Calculated properties

Q: What does G0W0@r²SCAN + r²SCAN relaxation energies give for the point defect Ag_Al in YAG (yttrium aluminum garnet) (#230) (16a site, CN = 6 (O), d_avg = 1.92 Å) (remark: less sure for a partly filled d or f shell; the host's gap may be too narrow; a doubtful quasiparticle; not converged with the cell's size; not checked against measurements)?
A: The (2+/+) double donor level above the valence band is 1.23 eV.